Calculated properties

- PbNi2InO6 (space group R3): r2SCAN meta-GGA intermediate principal plasma energy normalized to the largest 0.87, flat-surface absorptance averaged over the solar spectrum 75 %, visible light transmittance of a film 200 nm thick 1 %, plasmonic FOM (−Re ε/Im ε) at 555 nm 0.00, optical reflectance for 555 nm light 26 %, 555 nm reflectivity contrast between light polarizations 8 points
- Zr3P (space group P4_2/n): r2SCAN meta-GGA intermediate principal plasma energy normalized to the largest 0.85, flat-surface absorptance averaged over the solar spectrum 41 %, visible light transmittance of a film 10 nm thick 22 %, plasmonic FOM (−Re ε/Im ε) at 633 nm 0.04, optical reflectance for 633 nm light 57 %, 633 nm reflectivity contrast between light polarizations 3 points
- Tb4Zn3Al (space group Im-3m): r2SCAN meta-GGA intermediate principal plasma energy normalized to the largest 1, flat-surface absorptance averaged over the solar spectrum 47 %, visible light transmittance of a film 10 nm thick 22 %, plasmonic FOM (−Re ε/Im ε) at 633 nm 0.00, optical reflectance for 633 nm light 52 %, 633 nm reflectivity contrast between light polarizations 0 points
- Mn6Si2B (space group P-62m): r2SCAN meta-GGA intermediate principal plasma energy normalized to the largest 0.58, flat-surface absorptance averaged over the solar spectrum 45 %, visible light transmittance of a film 200 nm thick 0.00 %, plasmonic FOM (−Re ε/Im ε) at 555 nm 0.03, optical reflectance for 555 nm light 51 %, 555 nm reflectivity contrast between light polarizations 0 points
- Pd3B (space group C2/m): r2SCAN meta-GGA intermediate principal plasma energy normalized to the largest 0.91, flat-surface absorptance averaged over the solar spectrum 37 %, visible light transmittance of a film 10 nm thick 35 %, plasmonic FOM (−Re ε/Im ε) at 633 nm 0.482, optical reflectance for 633 nm light 60 %, 633 nm reflectivity contrast between light polarizations 10 points
- Zr5O2 (space group C2/c): r2SCAN meta-GGA intermediate principal plasma energy normalized to the largest 0.74, flat-surface absorptance averaged over the solar spectrum 46 %, visible light transmittance of a film 200 nm thick 0.00 %, plasmonic FOM (−Re ε/Im ε) at 555 nm 0.00, optical reflectance for 555 nm light 50 %, 555 nm reflectivity contrast between light polarizations 4 points
- Sc4CP2 (space group R-3m): r2SCAN meta-GGA (remark: only rough, in a semimetal) intermediate principal plasma energy normalized to the largest 1
- Nb2AlC MAX phase (space group P63/mmc): r2SCAN meta-GGA intermediate principal plasma energy normalized to the largest 1, flat-surface absorptance averaged over the solar spectrum 48 %, visible light transmittance of a film 200 nm thick 0.00 %, plasmonic FOM (−Re ε/Im ε) at 555 nm 0.00, optical reflectance for 555 nm light 42 %, 555 nm reflectivity contrast between light polarizations 3 points
- monoclinic Pt3Si: r2SCAN meta-GGA intermediate principal plasma energy normalized to the largest 0.91, flat-surface absorptance averaged over the solar spectrum 43 %, visible light transmittance of a film 10 nm thick 18 %, plasmonic FOM (−Re ε/Im ε) at 633 nm 0.00, optical reflectance for 633 nm light 56 %, 633 nm reflectivity contrast between light polarizations 9 points
- Y5Ge3C (space group P63/mcm): r2SCAN meta-GGA intermediate principal plasma energy normalized to the largest 0.38, flat-surface absorptance averaged over the solar spectrum 54 %, visible light transmittance of a film 200 nm thick 0.00 %, plasmonic FOM (−Re ε/Im ε) at 555 nm 0.00, optical reflectance for 555 nm light 44 %, 555 nm reflectivity contrast between light polarizations 10 points
- Mo12NiSi3 (space group Fm-3): r2SCAN meta-GGA intermediate principal plasma energy normalized to the largest 1, flat-surface absorptance averaged over the solar spectrum 35 %, visible light transmittance of a film 200 nm thick 0.00 %, plasmonic FOM (−Re ε/Im ε) at 555 nm 0.03, optical reflectance for 555 nm light 62 %, 555 nm reflectivity contrast between light polarizations 0 points
- Hf2S (dihafnium sulfide) (space group Pnnm): r2SCAN meta-GGA intermediate principal plasma energy normalized to the largest 0.46, flat-surface absorptance averaged over the solar spectrum 45 %, visible light transmittance of a film 10 nm thick 22 %, plasmonic FOM (−Re ε/Im ε) at 633 nm 0.00, optical reflectance for 633 nm light 51 %, 633 nm reflectivity contrast between light polarizations 3 points
- As8Se3 (space group R-3m): r2SCAN+D4 (remark: only rough, in a semimetal) intermediate principal plasma energy normalized to the largest 1
- ordered Ta0.25Nb0.75Te2 (space group P-6m2): r2SCAN meta-GGA intermediate principal plasma energy normalized to the largest 1, flat-surface absorptance averaged over the solar spectrum 63 %, visible light transmittance of a film 10 nm thick 32 %, plasmonic FOM (−Re ε/Im ε) at 633 nm 0.00, optical reflectance for 633 nm light 38 %, 633 nm reflectivity contrast between light polarizations 3 points
- La5In2Te2 (space group Cmce): r2SCAN+rVV10 intermediate principal plasma energy normalized to the largest 0.98, flat-surface absorptance averaged over the solar spectrum 54 %, visible light transmittance of a film 10 nm thick 41 %, plasmonic FOM (−Re ε/Im ε) at 633 nm 0.01, optical reflectance for 633 nm light 46 %, 633 nm reflectivity contrast between light polarizations 7 points
- RbAuTe (space group P6_3/mmc): r2SCAN meta-GGA (remark: only rough, in a semimetal) intermediate principal plasma energy normalized to the largest 1